Calculations on a Si dangling bond (backed by two Si and one Ge) with B in place of the Si near the interface of SiO2 on Si0.5Ge0.5(001) strained to Si (0.8 Å into the Si0.5Ge0.5 from interface 2) with HISS (remark: one site in one model; the same calculation in HSE06 missed its lab check) yield a 0/-1 CTL relative to the Si₀.₅Ge₀.₅ VBM of 0.65 eV.

With TASK, we obtain for P on Ge's site with added H near the interface of pseudomorphic Si0.5Ge0.5 on Si(001) (3.5 Å into the Si0.5Ge0.5 from interface 1) (remark: one site in one model; one charge is only metastable; the passivant doesn't stay bonded at the defect; the same calculation in HSE06 missed its lab check) a +2/+1 CTL relative to the Si₀.₅Ge₀.₅ VBM of -0.28 eV, a +2/0 CTL relative to the Si₀.₅Ge₀.₅ VBM of -0.34 eV and a +1/0 CTL relative to the Si₀.₅Ge₀.₅ VBM of -0.40 eV.